Computed values

With vdW-DF, we obtain for trigonal CaTiSeO6 (P-31c, trigonal) a theoretical band gap of 2.13 eV.
Calculations on 2H-CuAlO2 (P63/mmc) (+4.5% shear strain between [1-100] and [0001]) with GGA-PBEsol yield a theoretical band gap of 1.95 eV.